Simulation summary

With transition-state theory on optB88-vdW//r2SCAN+rVV10, we obtain for the reaction N-H* + SiMe2(C2H4CF3)(NMe2) → N-SiMe2(C2H4CF3)* + HNMe2 (SiMe2(C2H4CF3)(NMe2) = (dimethylamino)dimethyl(3,3,3-trifluoropropyl)silane) on a-Si3N4 slab terminated by NH2 (4.3 nm⁻²) and NH (4.3 nm⁻²) (supercell area 1.16 nm², p_gas = 10 Pa) (remark: not checked against measurements; its edge-sharing tetrahedra may be unusually reactive; one patch of a glass that a learned potential made; the slab has a lower form) an Ea for desorption of the gaseous product (Arrhenius, 250 °C) of 0.35 eV and a log10(k_des/s⁻¹) of the gaseous product at 250 °C of 12.6.
Calculations on the reaction [C4H10O3P]* + Mo(cht)(CO)3 → [C4H10O3P]Mo(cht)(CO)2* + CO (Mo(cht)(CO)3 = tricarbonyl(cycloheptatriene)molybdenum) at a full inhibitor layer of butylphosphonic acid (bound by BuPO3H2 + OH* → PC4H10O3* + H2O; 5.4 per nm²), less one molecule per cell, on amorphous Al2O3 surface with an OH density of 7.2 nm⁻² (supercell area 1.11 nm², p_gas = 10 Pa) with transition-state theory on optB88-vdW//r2SCAN+rVV10 (remark: not checked against measurements; one patch of a glass that a learned potential made; the reference layer relaxed to a lower form; the separated products may be too high; the slab has a lower form; with estimated vibrations) yield an Ea for desorption of the gaseous product (Arrhenius, 250 °C) of 0.48 eV and a log10(k_des/s⁻¹) of the gaseous product at 250 °C of 11.3.
Calculations on the reaction OH* + MeSO3H → O3SMe* + H2O (MeSO3H = methanesulfonic acid) on methylated a-SiO2 slab modeling SiOCH, bearing 2.8 Si-CH3 groups and 1.4 OH groups per nm² (supercell area 1.45 nm², p_gas = 10 Pa) with transition-state theory on rev-vdW-DF2//r2SCAN+rVV10 (remark: not checked against measurements; one patch of a glass that a learned potential made; the slab may have a lower form) yield an Ea for desorption of the gaseous product (Arrhenius, 250 °C) of 0.26 eV and a log10(k_des/s⁻¹) of the gaseous product at 250 °C of 11.7.
Calculations on the reaction CH3S* + H* → MeSH at a full inhibitor layer of methanethiol (bound by MeSH + OH* → CH3S* + H2O; 3.3 per nm²) on amorphous HfO2 surface with an OH density of 6.7 nm⁻² (1.19 nm² supercell) with transition-state theory on ωB97M-V//r2SCAN+rVV10 (remark: r2SCAN+rVV10 missed its lab check on layers' densities and losses; one patch of a glass that a learned potential made; with estimated vibrations) yield an Ea for desorption of the gaseous product (Arrhenius, 250 °C) of 1.29 eV and a log10(k_des/s⁻¹) of the gaseous product at 250 °C of 4.6.